Calculated properties

Task: estimate the r2SCAN result for Rb3Am(PO4)2 (P-3m1).
Answer: effective mass of holes in the a–b plane 20 m_0

Q: What does r2SCAN give for K2Cu(SO4)2·6H2O (P21/c)?
A: The hole mass along the b-axis is 26 m_0 and the c-axis hole effective mass is 42 m_0.

Q: What does r2SCAN give for Tb2ZrS5 (Pnma)?
A: The c-axis hole effective mass is 0.50 m_0, the hole mass along the b-axis is 0.78 m_0 and the hole eff. mass (a direction) is 0.94 m_0.

Q: What does r2SCAN give for CeZnPN (R-3m)?
A: The effective mass of holes in the a–b plane is 0.63 m_0 and the c-axis hole effective mass is 5.9 m_0.

Task: estimate the r2SCAN result for FeMo3S4 (P-1).
Answer: effective mass of holes at 39° to the ab-plane normal 1.5 m_0, hole effective mass at 40° from the b axis 3.6 m_0 and hole effective mass m_h* at 46° from [001] 4.1 m_0

Task: estimate the r2SCAN+rVV10 result for Ba8RhAs3Cl4 (R-3m).
Answer: effective mass of holes in the a–b plane 3.6 m_0 and c-axis hole effective mass 7.3 m_0

Q: What does r2SCAN give for Ag2SnF6 (P2_1/c)?
A: The hole mass along the b-axis is 5.0 m_0, the effective hole mass along a direction tilted 6° from the normal to the b–c plane is 7.6 m_0 and the hole effective mass m_h* at 6° from [001] is 40 m_0.

Task: estimate the r2SCAN+rVV10 result for C12H18O4 (P-1).
Answer: effective mass of holes at an angle of 15° to [1−10] 15 m_0, effective mass of holes at an angle of 25° to [111] 27 m_0 and hole effective mass m_h* at 16° from [001] 37 m_0

Q: What does r2SCAN+rVV10 give for Cs2AcScTe4 (P2/m)?
A: The m* of holes at 3° from the a-axis is 0.35 m_0, the hole mass along the b-axis is 0.64 m_0 and the effective mass of holes at 3° to the ab-plane normal is 2.6 m_0.

Task: estimate the r2SCAN+rVV10 result for KCu2IBr2 (P21/m).
Answer: hole effective mass m_h* at 6° from [001] 1.8 m_0, hole mass along the b-axis 3.9 m_0 and effective hole mass along a direction tilted 6° from the normal to the b–c plane 21 m_0

Task: estimate the r2SCAN+U result for Sr3NiInO6 (P21/c).
Answer: hole mass along the b-axis 4.6 m_0, effective hole mass along a direction tilted 3° from the normal to the b–c plane 5.5 m_0 and hole effective mass m_h* at 3° from [001] 8.3 m_0

Q: What does r2SCAN+rVV10 give for orthorhombic antimony(III) selenide?
A: The c-axis hole effective mass is 0.54 m_0, the hole mass along the b-axis is 0.92 m_0 and the hole eff. mass (a direction) is 2.9 m_0.

Q: What does r2SCAN give for SrCeS3 (Pnma)?
A: The hole eff. mass (a direction) is 1.0 m_0, the hole mass along the b-axis is 1.6 m_0 and the c-axis hole effective mass is 2.1 m_0.

Task: estimate the r2SCAN result for NaCuNpSe3 (Cmcm).
Answer: hole eff. mass (a direction) 0.98 m_0 and c-axis hole effective mass 1.1 m_0

Q: What does r2SCAN+rVV10 give for SrLaSe2F (P4/nmm)?
A: The effective mass of holes in the a–b plane is 1.0 m_0.

Task: estimate the r2SCAN+rVV10 result for Ag2CdCl4 (I-42m).
Answer: effective mass of holes in the a–b plane 2.9 m_0 and c-axis hole effective mass 2.5 m_0